DFT results

When Se substituting for P (site 2 of 3) in Ga2BP3 (Cc) (1 in 18) is calculated with PET-OMat-S (machine-learned potential), the substitutional energy is 0.53 eV.
When Ge on the In site (GeIn) in yttrium scandium indium nitride YScInN3 (Imm2) (1 in 5) is calculated with LDA (remark: doubtful: it includes the strain energy of another functional's geometry), the substitutional energy is 0.96 eV.
We ran PET-OMat-S (machine-learned potential) on Ir substituting for Co in CoP3 (Im-3) (1 in 8) and found that its substitutional energy is -0.30 eV.
We ran LDA on Ge on the In site (GeIn) in delafossite AgInO2 (1 in 7) (remark: doubtful: it includes the strain energy of another functional's geometry) and found that its substitutional energy is -0.12 eV.
When Ca on the Ba site (CaBa) in barium zirconium ruthenium oxide Ba2ZrRuO6 (P4/mmm) (1 in 8) is calculated with r²SCAN+rVV10 (remark: doubtful: it includes the strain energy of another functional's geometry), the substitutional energy is 0.83 eV.
When Ga substituting for Zn (site 3 of 3) in MgHg2Zn3S6 (Cm) (1 in 6) is calculated with GGA-PBE, the substitutional energy is 1.00 eV.
When S on the As site (SAs) in CuPt-type AsGa2Sb (1 in 7) is calculated with PET-OMAD-S (machine-learned potential), the substitutional energy is -0.18 eV.
We ran GGA-PBE on In on the Cd site (InCd) in potassium cadmium antimonide KCdSb (P4/nmm) (1 in 8) (remark: doubtful: it includes the strain energy of another functional's geometry) and found that its substitutional energy is 0.20 eV.
We ran r²SCAN on P substituting for C (site 2 of 2) in Zr4C3N (R-3m) (1 in 12) (remark: doubtful: it includes the strain energy of another functional's geometry) and found that its substitutional energy is 0.62 eV.
When Ag substituting for Cu in L10 AuCu (P4/mmm) (1 in 16) is calculated with GGA-PBE, the substitutional energy is 0.20 eV.
We ran GGA-PBEsol on As substituting for Si in A15 Mo3Si (Pm-3n) (1 in 8) and found that its substitutional energy is 1.14 eV.
We ran SevenNet-l3i5+D3(BJ) (machine-learned potential) on P substituting for C (4-fold site) in SnSi2C3 (Imm2) (1 in 15) and found that its substitutional energy is 0.46 eV.